Cs2PbCl5Br (I4mm) by r2SCAN meta-GGA -> ρ 4.020 g/cm3, mean distance to the closest neighbouring atom 2.834 angstrom, unit-cell edge length a 7.583 angstrom, c 10.49 angstrom, ⟨d_NN⟩ (Pb site, 6-fold coordination) 2.577 angstrom
AlFe4GaN2 (P-6m2) by HSE06 hybrid DFT -> calculated band gap 0.00 eV